First-principles data

* SrNi4Ga2 in I4/mcm: PBEsol (remark: without LO-TO splitting) maximum zone-center phonon frequency (no LO-TO splitting) 280 1/cm
* RuTi$_{5}$ in P6$_{3}$/mmc: PBEsol (remark: without LO-TO splitting) maximum zone-center phonon frequency (no LO-TO splitting) 377 1/cm
* SnPdSe$_{2}$ in R$\bar{3}$m: PET-OMat-S (machine-learned potential) (remark: without LO-TO splitting) maximum zone-center phonon frequency (no LO-TO splitting) 141 1/cm
* NiTiGe$_{2}$ in P4/nmm: PBEsol (remark: without LO-TO splitting) maximum zone-center phonon frequency (no LO-TO splitting) 282 1/cm
* Pd$_{2}$WNbSi$_{2}$ in P2$_{1}$/m: PBEsol (remark: without LO-TO splitting) maximum zone-center phonon frequency (no LO-TO splitting) 421 1/cm
* Zn$_{3}$Sr$_{2}$O$_{5}$ in Immm: rigid-ion Morse (force field) (remark: without LO-TO splitting) maximum zone-center phonon frequency (no LO-TO splitting) 633 1/cm
* CuPtZr$_{4}$ in I422: PET-MAD-S 1.6 (machine-learned potential) (remark: without LO-TO splitting) maximum zone-center phonon frequency (no LO-TO splitting) 207 1/cm
* Co$_{8}$V in I4/mmm: MEAM (force field) (remark: without LO-TO splitting) maximum zone-center phonon frequency (no LO-TO splitting) 243 1/cm
* Sc$_{2}$YS$_{3}$ in P$\bar{3}$m1: SevenNet-0 (machine-learned potential) (remark: without LO-TO splitting) maximum zone-center phonon frequency (no LO-TO splitting) 289 1/cm
* Ra2PbTeO6 in Fm-3m: PBEsol (remark: without LO-TO splitting) maximum zone-center phonon frequency (no LO-TO splitting) 643 1/cm
* SnTaSSe$_{3}$ in Pm: rVV10 (remark: without LO-TO splitting) maximum zone-center phonon frequency (no LO-TO splitting) 296 1/cm
* BiGaPt$_{2}$Hf$_{2}$ in I$\bar{4}$2d: PET-MAD-S 1.6 (machine-learned potential) (remark: without LO-TO splitting) maximum zone-center phonon frequency (no LO-TO splitting) 197 1/cm
* Pt4NiCu4 in I4/mmm: r²SCAN (remark: without LO-TO splitting) maximum zone-center phonon frequency (no LO-TO splitting) 212 1/cm
* CoZrHfSi$_{2}$ in I$\bar{4}$m2: PET-OMat-S (machine-learned potential) (remark: without LO-TO splitting) maximum zone-center phonon frequency (no LO-TO splitting) 502 1/cm
* Ca$_{2}$TeCl$_{2}$ in P$\bar{3}$m1: PET-MAD-S 1.6 (machine-learned potential) (remark: without LO-TO splitting) maximum zone-center phonon frequency (no LO-TO splitting) 235 1/cm
* Co$_{3}$RhIr$_{2}$ in P3m1: PBEsol (remark: without LO-TO splitting) maximum zone-center phonon frequency (no LO-TO splitting) 278 1/cm
* PdPt$_{4}$Fe$_{5}$ in P4/mmm: EAM (force field) (remark: without LO-TO splitting) maximum zone-center phonon frequency (no LO-TO splitting) 237 1/cm
* BiCuBa in P$\bar{6}$m2: PET-MAD-S 1.6 (machine-learned potential) (remark: without LO-TO splitting) maximum zone-center phonon frequency (no LO-TO splitting) 151 1/cm
* PtSe$_{4}$ in P2$_{1}$/c: rVV10 (remark: without LO-TO splitting) maximum zone-center phonon frequency (no LO-TO splitting) 224 1/cm
* VMoW$_{2}$O$_{8}$ in Cmmm: PET-OMat-S (machine-learned potential) (remark: doubtful: it relaxed to a cell whose proportions differ from the given one's by over 8%; without LO-TO splitting) maximum zone-center phonon frequency (no LO-TO splitting) 927 1/cm
* Mg2Al2S3Te2 in P-3m1: PET-MAD-S 1.6+D3(BJ) (machine-learned potential) (remark: without LO-TO splitting) maximum zone-center phonon frequency (no LO-TO splitting) 576 1/cm
* RuRhCoAl in P3m1: PET-OMat-S (machine-learned potential) (remark: without LO-TO splitting) maximum zone-center phonon frequency (no LO-TO splitting) 364 1/cm
* Al$_{4}$InAs$_{4}$Sb in R3m: PBEsol (remark: without LO-TO splitting) maximum zone-center phonon frequency (no LO-TO splitting) 370 1/cm
* HfScTe$_{4}$ in P2/m: rVV10 (remark: without LO-TO splitting) maximum zone-center phonon frequency (no LO-TO splitting) 216 1/cm
* AuPd$_{4}$Sc in Cmmm: PET-OMAD-S (machine-learned potential) (remark: without LO-TO splitting) maximum zone-center phonon frequency (no LO-TO splitting) 214 1/cm
* Y$_{2}$CaSe$_{4}$ in Imma: PET-OMAD-S (machine-learned potential) (remark: without LO-TO splitting) maximum zone-center phonon frequency (no LO-TO splitting) 230 1/cm
* LaCa$_{4}$Se$_{5}$ in I4/mmm: PBEsol (remark: without LO-TO splitting) maximum zone-center phonon frequency (no LO-TO splitting) 209 1/cm
* Y$_{3}$Sb$_{2}$S in P$\bar{3}$m1: PET-OMat-S (machine-learned potential) (remark: without LO-TO splitting) maximum zone-center phonon frequency (no LO-TO splitting) 232 1/cm
* Sc2ZrPd3 in P4/mmm: PET-OMAD-S (machine-learned potential) (remark: without LO-TO splitting) maximum zone-center phonon frequency (no LO-TO splitting) 239 1/cm
* TiInAgS$_{3}$ in Cmcm: PBEsol (remark: without LO-TO splitting) maximum zone-center phonon frequency (no LO-TO splitting) 363 1/cm
* SnGa$_{2}$AuSr in Imm2: PET-MAD-S 1.6 (machine-learned potential) (remark: without LO-TO splitting) maximum zone-center phonon frequency (no LO-TO splitting) 204 1/cm
* Ti2TaSn in P4/mmm: PBEsol (remark: without LO-TO splitting) maximum zone-center phonon frequency (no LO-TO splitting) 251 1/cm